DFT results

Compound  System  Theory  Remark  Result
a-(TiO2)0.6(Lu2O3)0.25(ZrO2)0.15  -  r2SCAN+rVV10  a learned potential made the glass  clamped-ion relative permittivity 4.72; ε_s 22.4
a-Ge27Se50S23 (at.%)  -  r2SCAN+rVV10  a learned potential made the glass; its conductivities tend to be high  minimum thermal conductivity at 300 K (Cahill-Pohl model) 0.25 W m-1 K-1; κ_min (Cahill-Pohl, high-T limit) 0.26 W m-1 K-1; speed of sound (longitudinal) 2.15 km/s; transverse sound speed c_T 1.16 km/s
a-Ge18Sb24S58 (at.%)  -  r2SCAN+rVV10  a learned potential made the glass; this method failed its lab check; its conductivities tend to be low  κ_AF at 300 K 0.176 W m-1 K-1; thermal diffusivity a (T = 300 K) 0.129 mm²/s
a-(SiO2)0.758(B2O3)0.174(Al2O3)0.068  -  r2SCAN+rVV10  a learned potential made the glass; the cells have voids; this method failed its lab check; its conductivities tend to be low  κ_AF at 300 K 0.821 W m-1 K-1; thermal diffusivity a (T = 300 K) 0.474 mm²/s
a-Si11Se89 (at.%)  -  r2SCAN+rVV10  a learned potential made the glass  harmonic specific heat at 100 K 0.229 J g⁻¹ K⁻¹; harmonic specific heat at 150 K 0.271 J g⁻¹ K⁻¹; harmonic specific heat at 200 K 0.295 J g⁻¹ K⁻¹; harmonic specific heat at 250 K 0.309 J g⁻¹ K⁻¹; harmonic specific heat at 300 K 0.317 J g⁻¹ K⁻¹; harmonic specific heat at 400 K 0.326 J g⁻¹ K⁻¹
Fe72Ta13Si15 metallic glass (at.%)  -  DFT (r2SCAN)  a learned potential made the glass  mass density (ρ) 8.924 g/cm³; average atomic coordination 12.605; mean bond length ⟨d⟩ 2.626 Å; formation energy per atom (E_form) -0.024 eV/atom
a-(PbO)0.503(GeO2)0.299(Bi2O3)0.126(Nb2O5)0.072  -  r2SCAN+rVV10  a learned potential made the glass  harmonic specific heat at 500 K 0.312 J g⁻¹ K⁻¹; harmonic specific heat at 600 K 0.320 J g⁻¹ K⁻¹
a-O45.45Hf18.18Si18.18N18.18  C interstitial (C(i))  hybrid DFT (HSE06)  this method missed its lab check in oxides; a learned potential made the glass  standard deviation over sites of the vertical charge transition level above the VBM, charge -1 to -2 0.56 eV; standard deviation over sites of the vertical charge transition level above the VBM, charge -2 to -1 0.56 eV